First-principles data

Q: What does MACE-MPA-0 (machine-learned potential) give for Cs1 F6 Tc1 [R-3m]?
A: The lowest zone-center optical phonon frequency (negative if imaginary) is 20.20 cm-1.

Task: estimate the r²SCAN result for K1 P2 Tl1 Zn2 [P-3m1].
Answer: lowest zone-center optical phonon frequency (negative if imaginary) 39.65 cm-1

Q: What does PET-OMat-S (machine-learned potential) give for Nb2Pt7 [C2/m]?
A: The lowest zone-center optical phonon frequency (negative if imaginary) is -87.27 cm-1.

Q: What does MACE-MPA-0 (machine-learned potential) give for Mn3 Mo1 [Cmcm]?
A: The lowest zone-center optical phonon frequency (negative if imaginary) is 94.46 cm-1.

Q: What does PET-OMAD-S (machine-learned potential) give for Cd4 Hg3 Se3 Te4 [R3m]?
A: The lowest zone-center optical phonon frequency (negative if imaginary) is 13.14 cm-1.

Q: What does MACE-MPA-0 (machine-learned potential) give for Li1 O2 Y1 [P63/mmc]?
A: The lowest zone-center optical phonon frequency (negative if imaginary) is 16.20 cm-1.

Task: estimate the Stillinger-Weber (force field) result for Cd5ZnSTe5 [Pmm2].
Answer: lowest zone-center optical phonon frequency (negative if imaginary) 34.57 cm-1

Task: estimate the PET-MAD-S 1.6 (machine-learned potential) result for Hg2 S1 Se3 Zn2 [P3m1].
Answer: lowest zone-center optical phonon frequency (negative if imaginary) 23.61 cm-1